First-principles data

α-cristobalite SiO2(101) with 4.9 single silanols per nm², band of the O-H stretch of weakly hydrogen-bonded OH bonded to Si (one mode per cell) at the reacting site before the step O-H* + InMe3 → O-InMe2* + CH4, 1.6 nm² cell; rev-vdW-DF2 (remark: such values missed their lab check in r2SCAN+rVV10); vibrational frequency in the harmonic approximation 3540 cm⁻¹
gaseous Mo(EtCp)2, name: bis(ethylcyclopentadienyl)molybdenum; r2SCAN-D4//ωB97X-D3(BJ); vertical IP 5.75 eV; first adiabatic ionization energy 5.63 eV